## Ca3Sc2Ti3O12 (Ia-3d)
r²SCAN results
net moment: 0.00 μB/atom

## SiBr₂ (No. 63)
r2SCAN+rVV10 results
net moment: 0.00 μB/atom

## MoLa₂O₆ (No. 121)
r²SCAN results
net moment: 0.00 μB/atom

## SnIn₂MgP₄ (No. 31)
r2SCAN+rVV10 results
net moment: 0.00 μB/atom

## Hf₂B₃Cl (No. 164)
r²SCAN results
net moment: 0.00 μB/atom

## AuCsCl₃ (No. 127)
r2SCAN+rVV10 results
net moment: 0.00 μB/atom

## LaSeBr (No. 62)
r2SCAN+rVV10 results
net moment: 0.00 μB/atom

## Co₂CaGe₂ (No. 139)
GGA-PBEsol results
net moment: 0.00 μB/atom